GaN(10-10), with one NH2 on each top Ga and one H on each top N, surface N atom (bonded to 3 H and Ga; donating an H bond to F, donating an H bond to N; 0.1 Å above the adsorbate-free surface's top heavy atom) beside reacted HF (split into F (with no bond to the surface) and H (on N)), coverage 1.01 per nm² / PBEsol ΔSCF on r²SCAN+rVV10 geometries (remark: its lab check passed, but had no case like this; other products may be lower) / core-level N 1s binding energy (from the vacuum level of the adsorbate-free surface, calibrated to one measured line) 403.77 eV / core-level N 1s binding-energy shift (relative to the substrate's own line) 2.54 eV
clean Co(0001), N atom (in NH2; bonded to 2 H, and to 2 Co of the surface) of the adsorbed product of the step NH3 → NH2* + H* (NH3 dissociates at a bond to H), adsorbate coverage of 1.19 per nm² / RPBE ΔSCF on r²SCAN+rVV10 geometries (remark: the product may have lower forms) / core-level N 1s binding energy (from the Fermi level, calibrated to one measured line) 397.73 eV